Computed values

harmonic transition-state theory on rev-vdW-DF2 run on ligand elimination from Mo((CH3)3CN)2Cl2* to Mo((CH3)3CN)Cl2* + (CH3)3CN* on the Cl-covered (6.8 per nm²) (110) face of molybdenum, simulation cell of 1.75 nm² in the surface plane (remark: this method missed its lab check on clean surfaces' barriers; a ligand has nearly left the adsorbed molecule; may be too fast, as any rise to the separated fragments isn't counted) finished: log10 of the forward rate constant in s⁻¹ (200 °C) = 4.7, log10 of the forward rate constant in s⁻¹ (300 °C) = 6.0, log10 of the forward rate constant in s⁻¹ (400 °C) = 7.0
harmonic transition-state theory on r2SCAN+rVV10//rev-vdW-DF2 run on *CCHCHCHCO → *CCHCHCHC + *O over Rh(100) (remark: the same calculation in rev-vdW-DF2 missed its lab check on barriers) finished: log10 of the forward rate constant in s⁻¹ (200 °C) = 1.6, log10 of the forward rate constant in s⁻¹ (300 °C) = 3.7, log10 of the forward rate constant in s⁻¹ (400 °C) = 5.1, log10 of the backward rate constant in s⁻¹ (300 °C, per site at unit coverages) = 0.5
harmonic transition-state theory on RPBE//rev-vdW-DF2 run on the reaction Ir(cod)(Cp)* → Ir(Cp)* + cod* on Ir(100), cod: 1,5-cyclooctadiene (remark: only an estimate, as no saddle converged) finished: log10 of the forward rate constant in s⁻¹ (200 °C) = -26.4, log10 of the forward rate constant in s⁻¹ (300 °C) = -19.6, log10 of the forward rate constant in s⁻¹ (400 °C) = -14.8, log10 of the backward rate constant in s⁻¹ (300 °C, per site at unit coverages) = -42.2, log10 of the reaction probability per collision from the gas (300 °C) = -36.8
harmonic transition-state theory on RPBE//rev-vdW-DF2 run on reaction Ru(C2H5)Cp(CO)2* → Ru(C2H5)(CO)2* + (Cp)* on Ru(0001) precovered with 3.8 NH per nm², simulation cell of 1.59 nm² in the surface plane (remark: DFT didn't follow the whole path; may be too fast, as any rise to the separated fragments isn't counted; the reactant is unbound in this method, so this means little) finished: log10 of the forward rate constant in s⁻¹ (200 °C) = 6.7, log10 of the forward rate constant in s⁻¹ (300 °C) = 7.8, log10 of the forward rate constant in s⁻¹ (400 °C) = 8.6